Simulation summary

[DFT (PBEsol)] LaY5N6 (C2/m), Ba substituting for La, 1 in 4: a-axis lattice constant = 6.050 Å, unit-cell parameter b = 10.49 Å, cell length c = 6.039 Å, mean dopant–neighbour distance over the 6 closest atoms = 2.653 Å, relative change in volume per atom = 0.771 %